When a C atom (bonded to 3 H and Al) of intact adsorbed AlMeCl2 on Si(100)(2×1) with 0.5 ML OH and 0.5 ML H paired on each dimer, with OH confined to one side of the row (coverage 0.85 × 10¹⁴ cm⁻²) is calculated with PBEsol ΔSCF on r2SCAN+rVV10 geometries (remark: its lab check passed, but had no case like this; the surface is metastable, as it has a lower form), the C 1s core-level binding energy (CLBE, from the surface's pre-adsorption vacuum level, aligned to one measured peak) is 288.31 eV. We ran RPBE + defect scattering theory on a nitrogen interstitial adjacent to a missing ruthenium atom (N_i–V_Ru) in Ru2Si (space group Pnma, orthorhombic) (Ru vacancy at Wyckoff 4c, nearest Si neighbor at 2.45 Å) (remark: not checked against measurements) and found that its direction-averaged residual resistivity per atomic percent in the dilute limit is 51.2 μΩ cm per at.%. When monoclinic HfO2, space group P21/c, with Ti substituted on 12.5% of the cation sublattice (film constrained in plane to the (111) net of the polar phase, biaxially strained by +2%, own lowest-energy orientation, alloy modeled by one Hf28Ti4O64 SQS) is calculated with r2SCAN+rVV10 (remark: not checked against measurements), the energy difference from the polar Pca2_1 film, E − E_film(Pca2_1) is -15.3 meV per formula unit. When C on O's site next to Ti on Ga's site in β-Ga2O3 (space group C2/m) (charge -1, on the O site with 4 Ga at 1.87 to 2.07 Å and the Ga site with 6 O at 1.94 to 2.07 Å, atom: C with 3 Ga at 1.88 to 2.00 Å and 1 Ti at 1.93 Å, part of the defect) is calculated with r2SCAN, the QTAIM atomic charge of C in the ground state is -1.55 e. When the reaction Sn(OCH3)3* + F* + Si(CH3)3(OCH3)(g) → Sn(OCH3)4* + SiF(CH3)3(g) at a top Sn atom (originally bonded to 6 F) on SnF4(001) (1.65 nm² cell) is calculated with ωB97M-V//r2SCAN+rVV10 (remark: not checked against measurements; a state may be metastable), the reaction energy of ligand uptake is 0.06 eV. When an O atom (neighbours Ga at 1.96 Å (which has 4 O), In at 2.19 Å (5 O), In at 2.21 Å (5 O), In at 2.25 Å (5 O); 2.71 Å from the defect) at an O vacancy (charge +2; the missing O was bonded to 2 In, 1 Ga and 1 Zn; nearest metals Ga at 2.1 Å, In at 2.2 Å, In at 2.7 Å, Zn at 2.9 Å and Ga at 3.1 Å) in low-density amorphous InGaZnO4 (4.75 g/cm³) (spectrum broadened by 1 eV, photon energies calibrated using the experimental ZnO peak) is calculated with LAK with a full core hole on r2SCAN geometries (remark: not checked against measurements; a learned potential made the glass; includes a lasting rearrangement of the glass), the X-ray absorption cross-section σ at O K-edge peak 1 of 3 is 1.43 Mb, the σ_peak (O K-edge, 2nd of 3 peaks) is 0.81 Mb and the O K-edge absorption cross section at the 3rd of 3 peaks is 0.52 Mb. We ran r2SCAN on HSE06 geometries on N on O's site next to Sc on Hf's site in HfZrO4 (space group Pc) (polar orthorhombic phase, Hf and Zr in alternate (001) planes, charge +3, spin 1/2, on the O site with 2 Hf and 1 Zr at a mean 2.11 Å, about C1 symmetry, nucleus: Zr with 7 O at 2.09 to 2.31 Å, 3.06 Å from the atom with the most spin) (remark: the isotropic part is numerically unsure by about 3 MHz; the isotropic part lacks core polarization; in a test radical the isotropic part was over 25% off the all-electron value) and found that its ⁹¹Zr isotropic hyperfine coupling constant is -19.1 MHz. When Co diffusion along the Σ27 (115)[1-10] symmetric tilt grain boundary in fcc Cu is calculated with RPBE (remark: the same calculation in r2SCAN missed its lab check), the E_m of the substitutional Co–Cu vacancy pair along [1-10] is 0.48 eV, the E_m of the substitutional Co–Cu vacancy pair along [55-2] is 0.66 eV and the activation energy for migration of the Co interstitial or interstitialcy along [1-10] is 0.36 eV.